DFT results

The reaction O-H* + HfCp(NMe2)3 → O-Hf(NMe2)3* + CpH (HfCp(NMe2)3 = (cyclopentadienyl)tris(dimethylamido)hafnium) on amorphous HfO₂ film surface with an areal OH density of 6.7/nm² (in-plane cell area 1.19 nm²) was studied in HSE06-D3(BJ)//r2SCAN+rVV10 (remark: r2SCAN+rVV10 missed its lab check on barriers; a higher saddle may lie on the way; crowded by its periodic images; includes a rearrangement of the surface; one patch of a glass that a learned potential made; other bonds change too), where its activation barrier from the adsorbed state equals 1.17 eV. tetragonal (P42/nmc) HfO2 with Nb on 12.5% of the cation sites and N on 6.25% of the anion sites (stress-free, one quasi-random Hf28Nb4O60N4 cell) was studied in r2SCAN+rVV10 (remark: this method missed its lab check), where its energy relative to the polar orthorhombic Pca2_1 phase equals 63.1 meV per formula unit. Within r2SCAN+rVV10, ZrO₂:(Gd,F) in the polar Pca2₁ phase, 6.25% cation-site Gd and 3.12% anion-site F (0 GPa, Zr₃₀Gd₂O₆₂F₂ quasirandom supercell, single configuration, single domain, 1-axis on the long axis, 3-axis on the polarization vector as defined from cubic fluorite) (remark: not checked against measurements) is found to have a piezoelectric stress constant e33 of -1.58 C/m2, a piezoelectric stress constant e31 of -1.58 C/m2, a piezoelectric stress constant e32 of -1.75 C/m2, a piezoelectric stress constant e15 of -0.23 C/m2 and a piezoelectric stress constant e24 of 0.76 C/m2. Mg-doped antipolar orthorhombic Pbca HfO₂ with 3.12% Mg on the cation sites and 1.56% charge-compensating O vacancies on the O sites (epitaxially strained to the (001) plane of the polar phase at +1% biaxial strain, in its own lowest-energy orientation, single Hf₃₁MgO₆₃ SQS) was studied in r2SCAN+rVV10, where its V/N_cation equals 33.14 Å^3 and its mean biaxial stress (tension positive) equals 3.0 GPa. the θ-CuAl₂(001) slab with one Ge atom substituted at the Cu site 1.0 Å below its Al-terminated surface (optimized geometry has Ge off its nominal site) was studied in rev-vdW-DF2, where its signed vertical distance of Ge above the clean slab's top atoms equals 1.06 angstrom, its off-center displacement of Ge equals 2.04 angstrom, its minimum Ge–Al interatomic distance equals 2.59 angstrom, its Bader effective charge of Ge equals -1.40 e and its max. host atom displacement equals 0.19 angstrom. the surface reaction SiClI₃* → SiI₃* + Cl* on the Si-terminated PtSi(011) surface (axes b < a < c) was studied in optB88-vdW//rev-vdW-DF2 (remark: the same calculation in rev-vdW-DF2 missed its lab check; the path may rise further; it probably has a faster way to split; only an estimate, as no saddle converged), where its transition-state energy relative to the gas-phase reactant equals -0.77 eV. polar orthorhombic (Pca21) Hf0.5Zr0.5O2 with Zn on 3.12% of the cation sites and compensating vacancies on 1.56% of the O sites (stress-free, one quasi-random Zr16Hf15ZnO63 cell) was studied in HSE06 hybrid DFT (remark: not checked against measurements), where its bulk modulus (Voigt–Reuss–Hill average) equals 205 GPa and its VRH shear modulus equals 105 GPa. the aqueous-phase attack of the H₂PO₄⁻ ion that cleaves the Si–N bond of SiF₃-N(SiH₃)₂ (a cluster representing silicon nitride) (3 additional explicit H₂O, etchant at 1 mol L⁻¹, associative reaction path) was studied in r2SCAN-D4/SMD//B3LYP-D4 (remark: this method missed its lab check; the change with temperature is unreliable; another path, with a much lower barrier, may be taken instead; ωB97M-V's Si-N barriers are far below those from measured etch rates), where its log10 of the per-bond transition state theory rate in s⁻¹ at 80 °C in 1 M etchant equals 6.1 and its log10 of the per-bond transition state theory rate in s⁻¹ at 160 °C in 1 M etchant equals 5.5. the atomic O adsorbate on the NiAl (110) facet terminated by both Al and Ni (5.7 O/nm² adlayer (4 per cell), weakest-bound atom in its most stable position, in the presence of the other adatoms) was studied in rev-vdW-DF2 (remark: metastable, as a structure with another adatom moved lies lower), where its signed vertical distance of O above the clean slab's top atoms equals 1.07 angstrom, its minimum O–Al interatomic distance equals 1.77 angstrom, its minimum O–Ni interatomic distance equals 2.01 angstrom, its distance d_O–O to the nearest neighbouring O of the overlayer equals 2.88 angstrom and its Bader effective charge of O equals -1.47 e. a free-standing (111) film of 5 cation layers cut from polar orthorhombic (Pca21) ZrO2 (polar axis c, with 2 × (O replaced by NH) on each face per 46 Å² cell) was studied in r2SCAN+rVV10 (remark: not checked against measurements), where its d_avg(NH₂–cation) for 2-fold coordination at the negative polar surface equals 2.32 angstrom, its mean Bader charge on NH₂ bonded to 2 cations at the negative polar face equals -0.64 e, its mean bond length of oxygen with 2 cation neighbours on the negatively polarised face equals 2.00 angstrom, its average net Bader charge of O with 2 cation neighbors at the P− surface equals -1.28 e, its mean bond length of oxygen with 3 cation neighbours on the negatively polarised face equals 2.16 angstrom and its average net Bader charge of O with 3 cation neighbors at the P− surface equals -1.34 e. Within r2SCAN meta-GGA, the C11b MoSi2(110) / 7.1 N atoms per nm² / C11b MoSi2(110) junction (listed from the bottom up, close-packed rows parallel) (remark: an idealized interface) is found to have a nitrogen net Bader charge per unit area of -15.8 e/nm². hexagonal ZnO (P63mc) with Mg substituting for 6.25% of the Zn atoms (2.6×10²¹ cm⁻³) (neutral dopants in a periodic supercell, undoped r2SCAN lattice parameters) was studied in r2SCAN meta-GGA (remark: not checked against measurements), where its mean linear strain ε_lin if the fixed-cell constraint were released equals -0.024 %, its c-axis lattice strain upon cell relaxation equals -0.144 %, its in-plane lattice strain (⊥ c) on relaxing the cell equals 0.035 %, its lattice strain Δa/a0 normalised by the number of dopant atoms per unit volume equals -0.09 Å^3 and its calculated band gap change due to dopant-induced lattice strain alone equals 0.003 eV. the dissociation step *Al(CH₃)₂Cl → *Al(CH₃)Cl + *CH₃ on the (0001) facet of Co was studied in harmonic transition-state theory on rev-vdW-DF2 (remark: this method missed its lab check on barriers; it probably has a faster way to split; only an estimate, as no saddle converged; a reactant or product has no intact minimum), where its log10 kb (s⁻¹ per site, unit coverages) at 300 °C equals -1.7. A Zn atom (bonded to 4 O; 3.60 Å from the defect) at an O vacancy holding one H (charge -1; as H on metal; the missing O was bonded to 1 In, 1 Ga and 1 Zn; nearest metals Ga at 1.8 Å, Zn at 2.1 Å, In at 2.7 Å, In at 3.0 Å and Zn at 3.0 Å) in amorphous In-Ga-Zn-O (In:Ga:Zn = 5:1:6) was studied in HSE06 on r2SCAN geometries (remark: such values missed their lab check; a learned potential made the glass; it may ionize in a larger cell; metals trap two of the electrons, and in HSE06 such forms are almost never as stable as charge +1; includes a lasting rearrangement of the glass), where its C_Q (e²qQ/h) of ⁶⁷Zn equals 25.9 MHz. Within PBE0-D3(BJ)//ωB97X-D3(BJ), the gas-phase dissociation As(tBu)Cl2 → AsCl2 + tBu (remark: not checked against measurements) is found to have a bond cleavage energy at 0 K of 2.34 eV. Within r2SCAN+rVV10//rev-vdW-DF2, Cu(Me-amd) adsorbed on Cu(111) (Me-amd: N,N'-dimethylacetamidinate) (remark: the same calculation in rev-vdW-DF2 missed its lab check on binding energies) is found to have a free energy of adsorption with harmonic vibrational contributions at 200 °C and 10 Pa of -2.03 eV, a free energy of adsorption with harmonic vibrational contributions at 300 °C and 10 Pa of -1.72 eV and a free energy of adsorption with harmonic vibrational contributions at 400 °C and 10 Pa of -1.41 eV. A Zn atom (neighbours O at 1.88, 1.95 and 2.01 Å; nearest metal In at 2.99 Å; 1.8 Å from the defect) at an O vacancy (charge +1; the missing O was bonded to 3 In and 1 Zn; nearest metals Zn at 1.8 Å, In at 2.0 Å, In at 2.3 Å, In at 2.5 Å and Ga at 3.6 Å) in amorphous form of InGaZnO₄ was studied in HSE06 on r2SCAN geometries (remark: a learned potential made the glass; this form is never the stable one in HSE06), where its l = 0 component of the spin population in the atom's PAW augmentation sphere equals 0.035 electrons, its p contribution to the atom's net spin in its projector augmented-wave (PAW) sphere equals 0.037 electrons and its local d spin magnetization in the PAW sphere equals 0.005 electrons. Within harmonic transition-state theory on r2SCAN+rVV10//rev-vdW-DF2, HF* + O* → OH* + F* on Mo(110) (6.2 O/nm² precoverage) (slab cell with a surface area of 1.12 nm²) (remark: the same calculation in rev-vdW-DF2 missed its lab check on clean surfaces' barriers) is found to have a lg(kf/s⁻¹) at 200 °C, site-normalised, unit coverages of 12.9, a lg(kf/s⁻¹) at 300 °C, site-normalised, unit coverages of 12.9, a lg(kf/s⁻¹) at 400 °C, site-normalised, unit coverages of 13.0 and a log10 kb (s⁻¹ per site, unit coverages) at 300 °C of 6.2. Within RPBE//rev-vdW-DF2, the loss of one F atom from adsorbed SiHF₃ to the Ni/Si-terminated NiSi(111) surface, leaving SiHF₂* and F* is found to have an intrinsic activation energy of the surface step, from the adsorbed reactant of 1.07 eV and a transition-state energy relative to the gas-phase reactant of 1.16 eV. Within harmonic transition-state theory on rev-vdW-DF2, CNH_ads → CN_ads + H_ads on aluminum-terminated RuAl(100) (remark: this method missed its lab check on barriers; a much lower path may exist) is found to have a log10(kf/s⁻¹) at 200 °C of 0.5, a log10(kf/s⁻¹) at 300 °C of 2.9, a log10(kf/s⁻¹) at 400 °C of 4.5 and a log10 kb (s⁻¹ per site, unit coverages) at 300 °C of -1.6. the gas-phase reaction PMe3 + H2O → PMe2(OH) + CH4 was studied in PBE0-D3(BJ) (remark: not checked against measurements; the barrier from the reactants' complex may be much higher), where its single-step enthalpy barrier at 298 K from separated reactants equals 286.2 kJ/mol and its ΔS‡ (298 K, 1 bar), one step, relative to separated reactants equals -135 J/(mol K). Within r2SCAN meta-GGA, an O atom (bonded to 4 In; 2.79 Å from the defect) at interstitial H (charge -1; as H on metal; nearest metals In at 1.9 Å, In at 2.0 Å, Ga at 2.8 Å, Ga at 3.2 Å and In at 3.4 Å) in amorphous In-Ga-O with In:Ga = 3:1 (remark: such values missed their lab check; a learned potential made the glass; usually not the lowest form at this charge) is found to have a ¹⁷O quadrupolar coupling constant C_Q of -1.95 MHz and an asymmetry parameter of the nuclear quadrupole interaction of 0.72. Within collision-limit rate theory on PW6B95-D3(BJ)//ωB97X-D3(BJ), the gas-phase ligand exchange Nb(CH3)3Cl2 + Al(CH3)3 → Nb(CH3)4Cl + Al(CH3)2Cl (remark: not checked against measurements; no saddle was found, and the real rate may be far lower; a second search found a slower path, over a saddle) is found to have an upper bound on log10(k∞/cm³ molecule⁻¹ s⁻¹) at 100 °C of -12.3, an upper bound on log10(k∞/cm³ molecule⁻¹ s⁻¹) at 200 °C of -11.6, an upper bound on log10(k∞/cm³ molecule⁻¹ s⁻¹) at 300 °C of -11.1 and an upper bound on log10(k∞/cm³ molecule⁻¹ s⁻¹) at 400 °C of -10.8. The reaction Mo(PhEt)2 → C16H19Mo* + H* (by C-H scission; Mo(PhEt)2 = bis(ethylbenzene)molybdenum) at a full inhibitor layer of ethanol (bound by EtOH → C2H5O* + ½ H2; 6.7 per nm²), less one molecule per cell, on clean (110) facet of W (in-plane cell area 1.48 nm²) was studied in optB88-vdW//r2SCAN+rVV10 (remark: not checked against measurements; the inhibitors move aside, over an unknown barrier; the reference layer relaxed to a lower form), where its reaction energy before product desorption, relative to the separated reactants equals -0.10 eV. the reaction Al(iPr-amd)(C2H5)2* → Al(iPr-amd)(C2H5)* + C2H5* on Al/Co-terminated CoAl(110) (iPr-amd: N,N'-diisopropylacetamidinate) was studied in optB88-vdW//rev-vdW-DF2 (remark: the same calculation in rev-vdW-DF2 missed its lab check; the saddle has no imaginary mode on a rigid slab), where its intrinsic activation energy of the surface step, from the adsorbed reactant equals 0.31 eV and its transition-state energy relative to the gas-phase reactant equals -1.15 eV. Within HSE06 hybrid DFT, a C antisite on the Si site adjacent to interstitial H in 4H-SiC (4H polytype, charge 0, spin 1/2, on the hexagonal site of Si, about Cs symmetry, nucleus: H with 1 C at 1.09 Å, part of the defect, 1.65 Å from the atom with the most spin) is found to have a smallest-magnitude principal value of the ¹H hyperfine tensor of 16.9 MHz, an intermediate-magnitude principal value of the ¹H hyperfine tensor of -52.5 MHz and a ¹H principal hyperfine coupling constant (largest in magnitude) of -52.7 MHz. Within rev-vdW-DF2, TaF₂_ads → TaF_ads + F_ads on silicon-terminated TaSi₂(10-12) (remark: this method puts whole depositions too far uphill) is found to have a reaction energy E_rxn, non-interacting separate adsorbates of -0.11 eV. Within optB88-vdW//r2SCAN+rVV10, the reaction O-H* + B2H6 → O-BH2* + BH3* + H2 (with further changes of bonds) on amorphous SiO₂ film surface with an areal OH density of 4.1/nm² (in-plane cell area 1.45 nm²) (remark: not checked against measurements; one patch of a glass that a learned potential made; other bonds change too; the slab has a lower form) is found to have a reaction energy before product desorption, relative to the separated reactants of -0.29 eV, an E(separated products) − E(separated reactants) of -0.16 eV and a desorption energy of the gaseous by-product of 0.13 eV. Within r2SCAN+rVV10, the reaction Si-O + H2S → Si-SH + H-O of one molecule with one Si-O bond in organosilicate glass (SiCOH) with two methyl groups to three Si (modelled as Si27C18O45H54) (at one 1.62 Å bond picked as typical, with the attacked Si bonded to 3 O and 1 C, and the leaving O to 2 Si at an angle of 150° to the bond) (remark: the glass is a bond-switching model) is found to have a zero-point energy correction to the pre-reaction complex energy (relative to the free gas and the empty glass) of 0.07 eV and a zero-point energy correction to the reaction energy (relative to the free gas and the empty glass) of 0.13 eV. Within ωB97M-V/SMD//B3LYP-D4, the aqueous cleavage of the Si-H bond of Si(SiH3)(NH2)(OH)-H (a cluster model of silicon with nitrogen) by water (3 further explicit waters, in pure water, associative path) (remark: this method missed its lab check; probably overstates the barrier, as another protonated group would leave first) is found to have a maximum Gibbs energy rise from the reactants or any minimum to a later transition state at 25 °C of 86.6 kJ/mol and a log10(k_Eyring/s⁻¹) per bond at 25 °C in pure water of -2.4. An In atom (with a share of the trapped electrons; neighbours O at 2.10, 2.17, 2.24 and 2.35 Å; nearest metal In at 2.91 Å; 3.29 Å from the defect) at interstitial H (charge -1; as a hydroxyl; nearest metals Zn at 2.4 Å, Ga at 2.9 Å, In at 2.9 Å, In at 2.9 Å and In at 3.0 Å) in amorphous In-Ga-Zn-O (In:Ga:Zn = 2:1:1) was studied in r2SCAN meta-GGA (remark: a learned potential made the glass; it may ionize in a larger cell; metals trap two of the electrons, and in HSE06 such forms are almost never as stable as charge +1), where its change in s-orbital occupation in the atomic sphere relative to the same atom in the defect-free structure equals 0.08. Within RPBE//r2SCAN+rVV10, the etch step (*N)SiF3 + HF(g) + H2O(g) → *NH + H2O(g) + SiF4(g) (HF breaking the last Si-N back bond, with H2O as the proton's relay; once the site has reacted with 2 HF; the site also has a dative bond to *NH2) on NH₂/NH-terminated a-Si₃N₄ (4.3 NH₂ nm⁻², 4.3 NH nm⁻²) (initial coordination shell of Si: three F at 1.61, 1.61 and 1.63 Å, two N at 1.72 and 2.15 Å, rupture of the 1.72 Å bond, supercell area 1.16 nm²) (remark: r2SCAN+rVV10 missed its lab check on barriers; a higher saddle may lie on the way; its edge-sharing tetrahedra may be unusually reactive; one patch of a glass that a learned potential made; one site of one small amorphous model; the surface is metastable, as it has a lower form) is found to have an activation energy from the adsorbed state of 1.60 eV, a transition-state energy minus the sum of the isolated reactant energies of 1.06 eV, an energy barrier for the back reaction from the adsorbed product complex of 2.17 eV and a maximum energy increase from any state to any later state along the reaction path, counting desorption of 1.60 eV.